First-principles data

r2SCAN predicts that tetragonal HfGeO4 (I41md, no. 109) (at the lattice parameters of HfTiO4) has a computed smallest direct gap of 2.169 eV.
r2SCAN gives monoclinic HgZn5Se6 (Pm, no. 6) a V/N of 23.8 Å³/atom.
r2SCAN predicts that trigonal PdAu2In3 (P3m1, no. 156) (remark: doubtful: it includes the strain energy of another functional's geometry) has a formation enthalpy of -0.13 eV/atom.
r2SCAN predicts that rock-salt GaP (Fm-3m) (remark: doubtful: it includes the strain energy of another functional's geometry) has a relative energy vs. the sphalerite-type polymorph of 470.0 meV/atom.
PBE predicts that orthorhombic ordered Cd0.25Zn0.75O (Amm2, no. 38) (-0.5% isotropic strain within the (001) plane) (remark: doubtful: the gap is so narrow that the bands may be inverted) has an electron band mass of 0.06 m0.
r2SCAN+rVV10 predicts that SnSiC2 (P-4m2) has a V/N of 12.9 Å³/atom.
r2SCAN predicts that triclinic TiGe2S2O4 (P1, no. 1) (remark: doubtful) has an electron band mass of 5.11 m0.
PBEsol predicts that Pb2AlBiO6 (Fm-3m) (at 8 GPa) has an electron band mass of 0.25 m0.
r2SCAN+rVV10 gives monoclinic Ge4SSe2Te (Pm, no. 6) (-0.75% [100] uniaxial strain) a V/N of 24.2 Å³/atom.
rVV10 predicts that trigonal Hf3TaSe7Te (P3m1, no. 156) (-3% [0001] uniaxial strain) has a lattice parameter along the a axis of 3.768 Å, a c-axis lattice parameter of 24.46 Å, a density ρ of 7.711 g/cm³, a mean NN distance of 2.702 Å, a minimum first-shell distance around Se of 2.668 Å and a maximum distance from Se to its first-shell neighbors of 2.697 Å.
r2SCAN gives tetragonal LiVO2 (I41/amd, no. 141) a net magnetization of 0.00 Bohr magnetons per atom.
PBEsol predicts that trigonal Mg2HgZn3Te6 (P3m1, no. 156) has a lattice parameter along the a axis of 4.425 Å, a c-axis lattice parameter of 21.80 Å, a density ρ of 5.440 g/cm³ and a mean NN distance of 2.680 Å.
PBE0 gives monoclinic Pb6SSe5 (Cm, no. 8) a computed band gap of 2.37 eV.
MACE-MPA-0 (machine-learned potential) gives tetragonal Ru3PtPdSi5 (P4mm, no. 99) a min. optical phonon freq. at Γ (imag. as negative) of -79.91 cm-1.
r2SCAN predicts that trigonal In2Al4N3Sb3 (P3m1, no. 156) has a near-Fermi-level density of states (DOS, window half-width ≈ 0.4 eV) of 0.259 states/eV per atom.
PET-OMat-S (machine-learned potential) predicts that TiSn3S4Te4 (R3m) has a G_H of 4.22 GPa, a Young's modulus (Voigt–Reuss–Hill average) of 12.12 GPa, an elastic stiffness coefficient c11 of 42.88 GPa, an elastic stiffness coefficient c12 of 20.44 GPa, an elastic stiffness coefficient c13 of 25.30 GPa and an elastic stiffness coefficient c33 of 58.75 GPa.
PBE gives La4InSnSi4 (P4/m) a near-Fermi-level density of states (DOS, window half-width ≈ 0.2 eV) of 0.454 states/eV per atom.
PBEsol gives orthorhombic Ru4CoNiAl6 (Cmmm, no. 65) ((001)-plane biaxial strain: +2%, cell clamped out of plane) an E_strained − E_unstrained of 14.21 meV/atom and an average in-plane normal stress (+ tensile, − compressive) of 8.522 GPa.
MACE-MPA-0 (machine-learned potential) gives Hf4Ti4Si5 (Cmmm) (+1.5% biaxial strain in the (001) plane) (remark: doubtful: it relaxed to a cell whose proportions differ from the given one's by over 8%) an E_strained − E_unstrained of 1.576 meV/atom and an average in-plane normal stress (+ tensile, − compressive) of 0.937 GPa.
PW91 gives tetragonal Be2RuPt (P4/mmm, no. 123) (external pressure of 8 GPa) a V/N of 10.8 Å³/atom.
PET-MAD-S 1.6 (machine-learned potential) gives monoclinic YGa2Al3N6 (Cm, no. 8) a V/N of 11.9 Å³/atom.
PBE gives orthorhombic CoGe (Pnma, no. 62) a V/N of 13.4 Å³/atom.
r2SCAN gives tetragonal MgLa2O4 (I4/mmm, no. 139) (-0.8% isotropic strain within the (001) plane) (remark: doubtful) a m_h* (harmonic average over directions) of 1.777 m0.
PBE gives monoclinic PdRuSi2 (P21/m, no. 11) a minimum first-shell distance around Si of 2.414 Å and a maximum distance from Si to its first-shell neighbors of 3.122 Å.